Computed values

According to PBEsol on HSE06 geometries, interstitial O (charge -2; 1.6 Å into the amorphous SiO2 from the interface; nearest its centre are O at 0.0 Å, Si at 1.6 Å and Si at 1.7 Å) in a stack of amorphous SiO2 on amorphous InGaZnO4 (remark: atoms' shifts narrowly missed their lab check; one small model of the interface; includes a wider rearrangement of the stack; atoms move off their sites) has a Si 2p ΔBE due to the defect (initial state, single atom, r = 1.6 Å from the defect centre) of -1.04 eV, a Si 2p ΔBE due to the defect (initial state, single atom, r = 1.7 Å from the defect centre) of -1.06 eV, a defect-induced ΔE_B(O 1s) (initial state, one atom 2.4 Å from the defect center, lower of 2 distinct values there) of -1.57 eV, a defect-induced initial-state O 1s binding-energy shift for one atom 2.4 Å from the defect center (higher-valued of 2 site types at that distance) of -1.39 eV, an O 1s ΔBE due to the defect (initial state, single atom, r = 2.6 Å from the defect centre) of -0.62 eV and an initial-state O 1s core-level shift (CLS) in binding energy due to the defect for a single atom at 2.7 Å from its centre (3rd highest in value of 3 inequivalent sites there) of -1.20 eV.

According to PBEsol + non-self-consistent spin-orbit coupling on rescaled r²SCAN geometries, a freestanding 0.8-nm-thick (10-10)-oriented thin film of Al3Pt2 (P-3m1, #164) (conduction along [1-210] at 300 K, 7 layers of atoms, each face ending in aluminum) (remark: not checked against measurements) has a ballistic conductance normalised to width of 2.64 G₀/nm, a G_ballistic/A of 0.256 ×10¹⁵ S/m², a (G_bal/A)/(G_bal/A)_bulk of 0.535 and a conductivity relative to bulk at the same constant relaxation time of 0.412.

According to r²SCAN+rVV10, the band of the rock of CH3 bonded to Si (mixed with the antisymmetric Si-C stretch of CH3 bonded to Si; the lower in wavenumber of 2 such; 2 modes per cell) at the reacting site after the step O-H* + SiMe3(NMe2) → O-SiMe3* + HNMe2 on hydroxylated m-ZrO2(-111) surface at a bridging OH coverage of 4.5 nm⁻² (1.3 nm² surface cell) (remark: such values missed their lab check in r2SCAN+rVV10; the product may have lower forms) has an intensity-weighted mean harmonic frequency of 757 cm-1 and a harmonic frequency with H replaced by D of 620 cm-1.

At the r²SCAN+rVV10 on rescaled rev-vdW-DF2 geometries level, out-diffusion of B at the tetragonal WSi2(112) surface with Si termination (1.2 B nm⁻², initial state: lowest-energy site 2.15–4.3 Å deep, final state: lowest-energy site ≤ 2.15 Å deep) (remark: not checked against measurements; a lower route may have been missed; the saddle leads to a state with a displaced host atom) shows a ZPE-uncorrected overall barrier of 0.97 eV.

According to CCSD(T)//ωB97X-D3(BJ), the gas-phase dissociative ionization e⁻ + La(OH)(OEt)2 → La(OEt)2 + OH⁺ + 2 e⁻ (remark: not checked against measurements) has a thermochemical threshold at 0 K of 18.06 eV.

At the hybrid DFT (HSE06) level, a C–Ti defect pair (CSi–TiSi) in β-N4Si3 (lowest formation energy configuration for each q) (remark: not checked against measurements) shows a trace of the relaxation volume tensor for q = -1, E_F at the VBM of 2.5 Å3 and a relaxation volume of the defect with charge -1, electron chemical potential at the CBM of 0.3 Å3.

At the DFT (r2SCAN) level, the As vacancy at the As-core Lomer dislocation in AsGa (F-43m, #216) (Burgers vector 1/2⟨110⟩, line along ⟨110⟩, glide plane (001), core structure: 5/7 ring, one defect per 16.0 Å of line) (remark: not checked against measurements; includes the potential of a charged line, which depends on the cell; the crystal between the cell's cores is strongly sheared) shows a charge transition level ε(+1/-1) at the dislocation core, relative to the bulk VBM of 0.29 eV.

According to rev-vdW-DF2, the SiH3CH3* → SiH2CH3* + H* step on Si-terminated t-MoSi2(112) at a C6H6 precoverage of 1.8 nm⁻² (supercell area of 1.65 nm²) (remark: not checked against measurements; an adsorbed state may be short-lived) has a reaction energy for separately adsorbed reactants and products of -0.64 eV.

At the r²SCAN+rVV10 level, a single Mg adatom on uncoated MgO(100) (non-reacted adsorption configuration) (remark: this method missed its lab check) shows an energy released on adsorbing a free atom from vacuum (positive if exothermic) of 0.55 eV.

According to r²SCAN on HSE06 geometries, a Lu–Ta defect pair (LuHf–TaHf) in monoclinic HfO2 (P2_1/c, #14) (charge +1, spin 1/2, about C1 symmetry, nucleus: O with 1 Ta at 1.91 Å, 1 Hf at 2.19 Å and 1 Lu at 2.20 Å, 2.85 Å from the atom with the most spin) has a ¹⁷O C_Q of 0.88 MHz and a net spin within the atom's Voronoi cell of 0.036 electrons.

At the r²SCAN ΔSCF on r²SCAN+rVV10 geometries level, an O atom (in ClMoO2; bonded to Mo, and to Y of the surface) of reacted MoO2Cl2 (split into ClMoO2 (on O and Y) and Cl (on Y)) on surface-fluorinated bixbyite Y2O3(111) (3.1 F_br/nm²) (0.52 nm⁻² coverage) (remark: its lab check passed, but had no case like this; other products may be lower; less sure, as electrons probably drifted into a level that the hole pulls down) shows a binding energy E_b of the oxygen 1s level with respect to the vacuum level of the surface without adsorbates (calibrated to one measured line) of 536.35 eV, a XPS chemical shift of O 1s from the substrate component of 2.37 eV and a final-state component of the O 1s CLS (referenced to the substrate line) of -0.06 eV.

At the r²SCAN+rVV10 level, the band of the bend of OH bonded to Si (mixed with the Si-O stretch of OH bonded to Si; motion of the slab's own bonds; 2 modes per cell) at the reacting site before the step O-H* + SiMe3(OMe) → O-SiMe2(OMe)* + CH4 on Q³ α-cristobalite SiO2(101) surface (4.9 SiOH nm⁻²) (1.6 nm² surface cell) shows a contribution of the assigned motion to the band of 59 %.